Computed values

Nb-Fe-Co-In compound NbFeCoIn in F4̄3m
functional: r²SCAN
orbital-resolved DOS at EF for Nb 4d (eV⁻¹ per Nb atom): 0.38
orbital-resolved DOS at EF for Fe 3d (eV⁻¹ per Fe atom): 0.50
orbital-resolved DOS at EF for Co 3d (eV⁻¹ per Co atom): 0.51
orbital-resolved DOS at EF for In 5s (eV⁻¹ per In atom): 0.010
orbital-resolved DOS at EF for In 5p (eV⁻¹ per In atom): 0.15

BaSr₄Fe₅O₁₅ (barium strontium iron oxide) in Cmmm
functional: r2SCAN+U
N(EF): 0.12 per eV per atom

Sr₂Pd₆InGe (strontium palladium indium germanide) in C2/m
functional: r²SCAN
single-crystal elastic constant C44: 31.7 GPa
single-crystal elastic constant C55: 27.1 GPa
single-crystal elastic constant C66: 34.5 GPa
single-crystal elastic constant C15: -11.4 GPa
single-crystal elastic constant C25: -19.0 GPa
single-crystal elastic constant C35: -15.8 GPa

TlSnAsF₆ in P3
functional: r2SCAN+rVV10
minimum arsenic–fluorine bond distance d_min: 1.78 Å
minimum tin–fluorine bond distance d_min: 2.09 Å
minimum thallium–fluorine bond distance d_min: 2.66 Å

Rb₅UO₅ (rubidium uranium oxide) in C2/m
functional: r2SCAN+U
reflectivity for light of wavelength 450 nm: 6 %
reflectivity for light of wavelength 550 nm: 8 %
reflectivity for light of wavelength 633 nm: 6 %
reflectivity for light of wavelength 650 nm: 6 %

Mg-Cu compound MgCu₇ in Fm3̄m
functional: r²SCAN
average Bader volume of Mg: 5.0 Å3
average Bader volume of Cu: 13.1 Å3

Nb₂CrMn₅B₂ (niobium chromium manganese boride) in P4/mbm
functional: r²SCAN
mean atomic volume: 12 Å³/atom

Mg-Ga-Sn compound Mg₆Ga₅Sn in Cmmm
functional: r²SCAN
modulus of rigidity: 22.0 GPa
Young's modulus: 57.9 GPa
Poisson ratio (ν): 0.32
D_calc: 4.40 g/cm³
bulk modulus (K): 52.1 GPa
universal elastic anisotropy index: 0.17

InSn5 in P-1
functional: r²SCAN
single-crystal elastic constant C45: 0.8 GPa
single-crystal elastic constant C46: 0.7 GPa
single-crystal elastic constant C56: -5.9 GPa

YRh5Sb2 in Immm
functional: r²SCAN
orbital-resolved DOS at EF for Y 4d (eV⁻¹ per Y atom): 0.39
orbital-resolved DOS at EF for Rh 4d (eV⁻¹ per Rh atom): 0.79
orbital-resolved DOS at EF for Sb 5s (eV⁻¹ per Sb atom): 0.055
orbital-resolved DOS at EF for Sb 5p (eV⁻¹ per Sb atom): 0.23

Rb3Mg2PaSe6 in C2/m
functional: r2SCAN+rVV10
Rb 4p PDOS per atom integrated over occupied states: 6.0
centre of gravity of the occupied Rb 4p states with respect to the top of the valence band: -10.49 eV
Pa 6d PDOS per atom integrated over occupied states: 2.7
Pa 5f PDOS per atom integrated over occupied states: 1.7
centre of gravity of the occupied Pa 5f states with respect to the top of the valence band: -0.75 eV
Se 4p PDOS per atom integrated over occupied states: 5.0

ThSiTe in I4/mmm
functional: r2SCAN+rVV10
average Bader volume of Th: 22.4 Å3
average Bader volume of Si: 23.7 Å3
average Bader volume of Te: 33.6 Å3

Y2MgTe4 in C2/m
functional: r2SCAN+rVV10
energy separation between the two highest valence bands: 0.00 eV

Hf-Ga compound HfGa in Pbcm
functional: r²SCAN
remark: metallic, and in good metals electrons carry most of the heat
bulk-to-shear modulus ratio: 1.54
longitudinal sound velocity: 4.61 km/s
shear-wave speed cs: 2.72 km/s
average sound speed v_avg: 3.01 km/s
Debye characteristic temperature: 341 K
κ_min: 0.81 W/m-K

Ca2Mg12In7 in P-3
functional: r²SCAN
principal component of the electric field gradient at the calcium site: -0.58 ×10²¹ V/m²
asymmetry parameter of the electric field gradient at Ca: 0.00
absolute value of eQV_zz/h at the calcium nucleus: 0.575 MHz
position of the highest-frequency peak in the calcium NQR spectrum: 0.123 MHz

CaAuAl6 in P4/mmm
functional: r²SCAN
average Bader volume of Ca: 14.9 Å3
average Bader volume of Au: 37.8 Å3
average Bader volume of Al: 17.0 Å3